DFT results

compound  space group  functional  remark  result  experimental value
LiFeO<sub>2</sub>  Pnma  r2SCAN+U  -  max. atomic moment 3.95 μ_B; J<sub>s</sub> 0.00 T; energy of the lowest non-ferromagnetic order relative to the ferromagnetic state -125 meV per magnetic atom  LiFeO2 (tetragonal, I41/amd): ordered moment 4.5 μB (for Fe, 77 K)
PbMn<sub>2</sub>O<sub>5</sub>  P-1  r2SCAN+U+rVV10  -  max. atomic moment 2.59 μ_B; J<sub>s</sub> 0.00 T; energy of the lowest non-ferromagnetic order relative to the ferromagnetic state -2 meV per magnetic atom  -
MnCo5Al6  Cmmm  r2SCAN  -  max. atomic moment 3.14 μ_B; J<sub>s</sub> 0.14 T; abs(P(E<sub>F</sub>)) 50 %; energy of the lowest non-ferromagnetic order relative to the ferromagnetic state 10 meV per magnetic atom  -
AlTiO3  P-1  r2SCAN+U  -  max. atomic moment 0.68 μ_B; J<sub>s</sub> 0.00 T; energy of the lowest non-ferromagnetic order relative to the ferromagnetic state -1 meV per magnetic atom  -
Ba<sub>16</sub>Y<sub>7</sub>PdMo<sub>8</sub>O<sub>48</sub>  I4/mmm  r2SCAN+U  -  max. atomic moment 0.54 μ_B; J<sub>s</sub> 0.07 T; energy of the lowest non-ferromagnetic order relative to the ferromagnetic state 1 meV per magnetic atom  -
Ca<sub>2</sub>NiO<sub>3</sub>Br  P4/nmm  r2SCAN+rVV10  the magnetic order is undecided  max. atomic moment 0.84 μ_B; J<sub>s</sub> 0.11 T; abs(P(E<sub>F</sub>)) 100 %; energy of the lowest non-ferromagnetic order relative to the ferromagnetic state 0.0 meV per magnetic atom  -
ZrMn<sub>6</sub>AlSn<sub>5</sub>  P-6m2  r2SCAN  -  max. atomic moment 3.52 μ_B; J<sub>s</sub> 0.00 T; abs(P(E<sub>F</sub>)) 0.00 %; energy of the lowest non-ferromagnetic order relative to the ferromagnetic state -25 meV per magnetic atom  -
Cu13NiO8  Cm  r2SCAN  the magnetic order is undecided  max. atomic moment 1.11 μ_B; J<sub>s</sub> 0.12 T; abs(P(E<sub>F</sub>)) 66 %; energy of the lowest non-ferromagnetic order relative to the ferromagnetic state 2 meV per magnetic atom  -
Ag<sub>15</sub>Al<sub>7</sub>Cm[BO<sub>3</sub>(OH)](BO<sub>4</sub>)<sub>7</sub>  P1  r2SCAN  the magnetic order is undecided  max. atomic moment 6.15 μ_B; J<sub>s</sub> 0.12 T; energy of the lowest non-ferromagnetic order relative to the ferromagnetic state 0.0 meV per magnetic atom  -
Gd2UO6  P-3m1  r2SCAN  -  max. atomic moment 6.86 μ_B; J<sub>s</sub> 0.00 T; energy of the lowest non-ferromagnetic order relative to the ferromagnetic state -3 meV per magnetic atom  -
SrLa<sub>2</sub>Cu<sub>2</sub>O<sub>7</sub>  I4mm  r2SCAN  -  max. atomic moment 0.71 μ_B; J<sub>s</sub> 0.00 T; energy of the lowest non-ferromagnetic order relative to the ferromagnetic state -83 meV per magnetic atom  -
TiCoGa  P-62m  r2SCAN  the magnetic order is undecided  max. atomic moment 0.93 μ_B; J<sub>s</sub> 0.03 T; abs(P(E<sub>F</sub>)) 12 %; energy of the lowest non-ferromagnetic order relative to the ferromagnetic state -15 meV per magnetic atom  -
KCu<sub>3</sub>Ni<sub>3</sub>Sc(P<sub>2</sub>O<sub>7</sub>)<sub>4</sub>  P2  HSEsol  the magnetic order is undecided  max. atomic moment 1.74 μ_B; J<sub>s</sub> 0.02 T; energy of the lowest non-ferromagnetic order relative to the ferromagnetic state -3 meV per magnetic atom  -
Mn<sub>3</sub>Fe<sub>2</sub>Ge<sub>2</sub>Si  Ibam  r2SCAN  -  max. atomic moment 3.11 μ_B; J<sub>s</sub> 1.47 T; abs(P(E<sub>F</sub>)) 52 %; energy of the lowest non-ferromagnetic order relative to the ferromagnetic state 39 meV per magnetic atom  -
Ag7HgMnGa7O8S8  P1  r2SCANh  the magnetic order is undecided  max. atomic moment 4.03 μ_B; J<sub>s</sub> 0.10 T; energy of the lowest non-ferromagnetic order relative to the ferromagnetic state 0.0 meV per magnetic atom  -
Mg<sub>11</sub>Mo<sub>12</sub>O<sub>48</sub>  P-1  r2SCAN+U  the magnetic order is undecided  max. atomic moment 0.45 μ_B; J<sub>s</sub> 0.00 T; energy of the lowest non-ferromagnetic order relative to the ferromagnetic state -1 meV per magnetic atom  -